Computed values

triclinic C₁₄H₁₄MoO₆ (P1̄) was studied in r2SCAN with spin–orbit coupling, where its spin-orbit-induced spin splitting in the valence band equals 0.00 meV, its spin-splitting coefficient αVB equals 0.00 eV Å, its conduction-band spin splitting equals 0.00 meV and its conduction-band spin-splitting coefficient α equals 0.00 eV Å.
Within r²SCAN, rhombohedral ordered SrMg₁.₅Zn₀.₅ (R3̄m) is found to have an incompressibility of 29 GPa.
La6Ag3Zn (P21/m) was studied in r²SCAN, where its free-carrier plasma frequency equals 1.55 eV, its vF,rms equals 1.63 ×10⁵ m/s, its figure of merit ρ0λ equals 36.5 ×10⁻¹⁶ Ω m², its minimum plasma frequency equals 1.36 eV, its ħω_p (max) equals 1.80 eV and its ρλ along the most favorable axis equals 28.0 ×10⁻¹⁶ Ω m².
orthorhombic Ti₆Co₅Rh (Immm) was studied in r²SCAN, where its free-carrier plasma frequency equals 3.69 eV, its vF,rms equals 3.37 ×10⁵ m/s, its figure of merit ρ0λ equals 12.9 ×10⁻¹⁶ Ω m², its minimum plasma frequency equals 3.52 eV, its ħω_p (max) equals 3.85 eV and its ρλ along the most favorable axis equals 11.6 ×10⁻¹⁶ Ω m².
Zr9Re4B (P63/mmc) was studied in r²SCAN, where its density of states at the Fermi level with spin-orbit coupling equals 0.69 per eV per atom.
tetragonal Y₄Pd₁₅Sb (P4/mmm) was studied in r²SCAN, where its NN Pd–Pd separation equals 2.80 Å, its closest Pd–Sb contact distance equals 2.80 Å and its closest Y–Pd contact distance equals 2.87 Å.
monoclinic Y₆RhS₅ (C2/m) was studied in r²SCAN, where its Y 4d PDOS per atom integrated over occupied states equals 2.1, its Rh 4d PDOS per atom integrated over occupied states equals 8.4, its band center ε_4d − EF of occupied Rh states equals -2.55 eV, its S 3p PDOS per atom integrated over occupied states equals 4.7 and its band center ε_3p − EF of occupied S states equals -5.09 eV.
monoclinic RbSrBeCl₅ (C2/c) was studied in r2SCAN+rVV10, where its density of states effective mass for electrons equals 0.48 m0, its effective conduction band density of states (300 K) equals 8.4e+18 cm⁻³, its energy distance from the lowest conduction band to the next equals 0.61 eV, its mh* equals 6.3 m0, its density of states effective mass of holes equals 6.3 m0 and its NV (300 K) equals 3.9e+20 cm⁻³.
Within r²SCAN, monoclinic ordered ZnSiAs₁.₅P₀.₅ (C2) is found to have a hole effective mass at 26° from the normal to the ab plane of 0.22 m0, an effective hole mass parallel to b of 0.42 m0 and a hole effective mass at 26° from the a axis of 0.62 m0.
Within r²SCAN, monoclinic tricobalt tetrasulfide (Co₃S₄) (C2/m) is found to have an average QTAIM atomic volume of Co of 9.9 Å^3 and an average QTAIM atomic volume of S of 16.4 Å^3.
orthorhombic Ba₂La₃Cu₂CmO₁₀ (Amm2) was studied in r2SCAN+U, where its energy above the convex hull equals 2 meV per atom, its crystal density equals 7.52 g cm⁻³, its net magnetisation equals 5 μB per formula unit and its formation energy per atom including spin-orbit coupling equals -2.931 eV per atom.
monoclinic K₅H₃Cl₂ (C2/m) was studied in r2SCAN+rVV10, where its effective mass of electrons equals 0.74 m0.
monoclinic Cs₂SnSbH (P2₁/m) was studied in r2SCAN+rVV10, where its calculated direct band gap with SOC equals 0.70 eV.
Within r²SCAN, hexagonal Zr₄AlGeC₂ (P6̄m2) is found to have a resistivity × MFP, worst axis of 24.7 ×10⁻¹⁶ Ω m².
Within HSE, La2ScCrSe6 (P21/c) is found to have a calculated E_gap of 1.21 eV.
tetragonal SrLa₄Pd₄ (I4/m) was studied in r²SCAN, where its elastic modulus c16 equals 5.5 GPa.
Sr2Au2Ge3 (Cmcm) was studied in r²SCAN, where its imaginary dielectric function ε2 (interband only) at 3 eV equals 14 and its imaginary dielectric function ε2 (interband only) at 5 eV equals 6.1.
Within HSE, Ba7Rh(BO3)6 (R-3) is found to have a calculated lowest direct bandgap of 1.77 eV.
orthorhombic CsLiFeS₂ (Cmme) was studied in r²SCAN, where its bandgap pressure coefficient αP equals -9.2 meV/GPa, its calculated band gap volume deformation potential equals 0.28 eV, its calculated hydrostatic deformation potential of the lowest direct gap (dE/d ln V) equals 0.28 eV, its slope of ln(magnetic moment) vs. ln(volume) equals 0.03 and its K equals 30.8 GPa.
As4S4 (C2/c) was studied in r2SCAN+rVV10, where its me* at 20° from c equals 0.88 m0, its electron effective mass along b equals 0.98 m0 and its me* (14° from [101]) equals 2.5 m0.
monoclinic AgGa₅Al₄ (C2/m) was studied in r²SCAN, where its free-carrier plasma frequency equals 7.02 eV, its vF,rms equals 10.1 ×10⁵ m/s, its figure of merit ρ0λ equals 10.9 ×10⁻¹⁶ Ω m², its minimum plasma frequency equals 5.14 eV, its ħω_p (max) equals 8.26 eV and its ρλ along the most favorable axis equals 8.45 ×10⁻¹⁶ Ω m².
BaRhCuZn (R3m) was studied in r²SCAN, where its elastic modulus c11 equals 128 GPa, its elastic modulus c12 equals 57.3 GPa, its elastic modulus c13 equals 24.6 GPa, its elastic modulus c33 equals 94.7 GPa, its elastic modulus c44 equals 10.4 GPa and its elastic modulus c14 equals 0.2 GPa.
Ag4Cl2F3 (C2/c) was studied in r²SCAN, where its formation energy from the elements equals -0.94 eV per atom.
monoclinic Na₂AgCuF₆ (P2₁/c) was studied in r²SCAN, where its net magnetization equals 0.00 μB per atom.